Crystal; Symmetry; System; Functional; Result
YMoN3; Ama2; -; r²SCAN; lowest optical phonon at the zone centre (negative if imaginary) 78.91 cm⁻¹
AuMgBi; P3m1; -; r²SCAN; lowest optical phonon at the zone centre (negative if imaginary) 50.97 cm⁻¹
SnSe2; I-42d; -3% strain applied along the [110] axis; HSE; lowest optical phonon at the zone centre (negative if imaginary) 40.92 cm⁻¹
HfZrCoNi; Amm2; +2% biaxial (001) strain at constant perpendicular cell length; PET-OMat-S (machine-learned potential); lowest optical phonon at the zone centre (negative if imaginary) 105.0 cm⁻¹
Cs2PbH4; I4/mmm; -; PBEsol+SOC; lowest optical phonon at the zone centre (negative if imaginary) -1145 cm⁻¹
GaPbIO6; P312; +1% (0001) biaxial strain; r²SCAN; "lowest optical phonon at the zone centre (negative if imaginary) 77.69 cm⁻¹; mean electronic relative permittivity 4.166; long-wavelength refractive index (mean over directions) 2.041"
TiSi2S6; P-31m; -; HISS; lowest optical phonon at the zone centre (negative if imaginary) 142.0 cm⁻¹
C38-type MnAlGe; -; +2% (110) biaxial strain; r²SCAN; lowest optical phonon at the zone centre (negative if imaginary) 116.7 cm⁻¹
ZrTiSnS6; P3m1; uniaxial strain ∥ [11-20]: +2%, transverse dimensions constant; r2SCAN+D3(BJ); lowest optical phonon at the zone centre (negative if imaginary) 21.75 cm⁻¹
Sr3SSe2; Immm; -; PET-OMat-S (machine-learned potential); "lowest optical phonon at the zone centre (negative if imaginary) 85.93 cm⁻¹; mean lattice thermal conductivity at 300 K 6.149 W/(m K); mean lattice thermal conductivity at 300 K with a single isotope of each element 6.252 W/(m K)"
In3AlSb2As2; R3m; +1.2% (0001) biaxial strain; r²SCAN; lowest optical phonon at the zone centre (negative if imaginary) 30.74 cm⁻¹
half-Heusler HfPtGe; F-43m; -; LDA; lowest optical phonon at the zone centre (negative if imaginary) 176.6 cm⁻¹
K4ZnSb2; R-3m; -1% biaxial strain in the (10-10) plane; GGA-PBEsol; lowest optical phonon at the zone centre (negative if imaginary) 23.73 cm⁻¹
Al4NP2Sb; P-4m2; -; HSE03; lowest optical phonon at the zone centre (negative if imaginary) 69.49 cm⁻¹
YAu2Si2; I4/mmm; -; r²SCAN; lowest optical phonon at the zone centre (negative if imaginary) 47.42 cm⁻¹
VSnS2Se2; Pm; under 6 GPa pressure; r2SCAN+D3(BJ); lowest optical phonon at the zone centre (negative if imaginary) 65.14 cm⁻¹
In4PAsSb2; I-4; -; PET-MAD-S 1.6 (machine-learned potential); "lowest optical phonon at the zone centre (negative if imaginary) 48.30 cm⁻¹; mean lattice thermal conductivity at 300 K 11.81 W/(m K); lattice thermal conductivity across the c axis at 300 K 12.05 W/(m K); lattice thermal conductivity along the c axis at 300 K 11.33 W/(m K); mean lattice thermal conductivity at 300 K with a single isotope of each element 11.84 W/(m K)"
LiCaYF6; P3; -; HISS; lowest optical phonon at the zone centre (negative if imaginary) 125.5 cm⁻¹
InGa3P2As2; P3m1; -; vdW-DF2; lowest optical phonon at the zone centre (negative if imaginary) 43.51 cm⁻¹
ZrPt2; Immm; lattice fixed to that of NbPt2; PET-MAD-S 1.6 (machine-learned potential); lowest optical phonon at the zone centre (negative if imaginary) 97.77 cm⁻¹
monoclinic Ba2BiTaO6; -; -1% strain applied along the [001] axis; GGA-PBEsol; "lowest optical phonon at the zone centre (negative if imaginary) 55.72 cm⁻¹; mean electronic relative permittivity 5.671; long-wavelength refractive index (mean over directions) 2.381"
W3MoS5Se3; P3m1; +1.6% uniaxial strain along [11-20]; rVV10; lowest optical phonon at the zone centre (negative if imaginary) 14.97 cm⁻¹
AuGaSe2O8; C2/m; -; GGA-PBEsol; "lowest optical phonon at the zone centre (negative if imaginary) -83.62 cm⁻¹; mean electronic relative permittivity 3.713; long-wavelength refractive index (mean over directions) 1.927"
Mg2Zn2STe2Se; Pm; -; r²SCAN; lowest optical phonon at the zone centre (negative if imaginary) 43.88 cm⁻¹